Computed values

Within DFT-PBEsol, Hf$_5$Fe$_4$Al [P4/mmm] is found to have an aggregate Young's modulus Y (VRH) of 164.1 GPa, a C11 of 264.0 GPa, a C12 of 88.38 GPa, a C13 of 138.1 GPa, a C33 of 202.2 GPa and a C44 of 66.45 GPa.

elpasolite Cs$_2$KCrF$_6$ was studied in DFT-PBEsol, where its aggregate Young's modulus Y (VRH) equals 46.96 GPa, its C11 equals 77.60 GPa, its C12 equals 20.43 GPa and its largest atomic spin magnetic moment equals 2.695 μ_B.

Within DFT-PBEsol, MnCdZn$_2$ [I4/mmm] is found to have an aggregate Young's modulus Y (VRH) of 94.64 GPa, a frequency of the highest optical mode at Γ in the computed cell of 204.4 cm^-1, a Poisson's ratio (Hill) of 0.328, a longitudinal wave velocity of the polycrystalline aggregate of 4.126 km/s, a transverse sound velocity v$_t$ of the polycrystalline aggregate of 2.089 km/s and an elastic Debye temperature θ$_D$ of 281.7 K.